Formula; Case; Functional; Remark; Co 2p3/2 binding energy shift relative to the substrate peak [eV]
bare Co(0001); "surface Co atom (bonded to 9 Co, and to Ru of the adsorbate; 0.1 Å below the adsorbate-free surface's top heavy atom) beside the adsorbed product of the step Ru(dmbd)(CO)3 → Ru(dmbd)(CO)2* + CO* (dmbd = 2,3-dimethylbutadiene), coverage 1.19 per nm²"; PBEsol ΔSCF on r2SCAN+rVV10 geometries; "its lab check passed, but had no case like this; the product may have lower forms; about the mean of a spin-split line"; -0.05
bare CoSi2(111), ending in a Si-Co-Si trilayer; "surface Co atom (bonded to 7 Si, and to Br of the adsorbate; 0.5 Å below the adsorbate-free surface's top heavy atom) beside reacted HBr (split into Br (on Co and Si) and H (on Co)), coverage 0.91 per nm²"; RPBE ΔSCF on r2SCAN+rVV10 geometries; "its lab check passed, but had no case like this; other products may be lower"; -0.33